Calculated properties

Task: estimate the optB88-vdW//rev-vdW-DF2 result for CH3NH(ads) → CH3(ads) + NH(ads) on Ru(0001) (remark: not checked against measurements).
Answer: energy of reaction with all species adsorbed separately -0.80 eV

Task: estimate the rev-vdW-DF2 result for the reaction Mo((CH3)3CN)(N(CH3)2)2* → Mo(N(CH3)2)2* + (CH3)3CN* on Mo(111) (remark: this method puts whole depositions too far uphill).
Answer: energy of reaction with all species adsorbed separately -0.29 eV